ZnTa2O6 (space group Imm2) / r2SCAN (remark: doubtful) / mean electron effective mass: 0.80 m_e
WMo2STe4Se (space group Cm) / rVV10 (remark: doubtful) / mean electron effective mass: 0.67 m_e
KGeSb (space group P63mc) / PBEsol (remark: doubtful: the gap is so narrow that the bands may be inverted) / mean electron effective mass: 0.07 m_e
Sc2Si4O11 (space group P-1) / TASK (remark: doubtful) / mean electron effective mass: 2.69 m_e
BeCd2ZnS4 (space group R3m) / optB86b-vdW / mean electron effective mass: 0.18 m_e
Ga5PAs4 (space group R3m) / r2SCAN / mean electron effective mass: 0.07 m_e
Mg3ZnSe4 (space group Cm) / PBEsol+U / mean electron effective mass: 0.17 m_e
In3Al3P5As (space group Cm) / r2SCAN / mean electron effective mass: 0.29 m_e
FrCdCl3 (space group P6_3/mmc) / r2SCAN / mean electron effective mass: 0.40 m_e
SnGeSeTe (space group R3m) / TASK / mean electron effective mass: 0.20 m_e
Ba2CN2Cl2 (space group C2/m) / SG4 / mean electron effective mass: 0.49 m_e
CdIn2SiO6 (space group R-3) / PBEsol+D3 / mean electron effective mass: 0.20 m_e
Cd2MgS2Te (space group P3m1) / r2SCAN / mean electron effective mass: 0.17 m_e
LiTiIrSn (space group F-43m) / LDA / mean electron effective mass: 0.84 m_e
Li3NbO4 (space group I-42m) / r²SCAN+D3(BJ) / mean electron effective mass: 2.72 m_e
Sr4S3Se (space group Pm-3m) / mBJ / mean electron effective mass: 0.48 m_e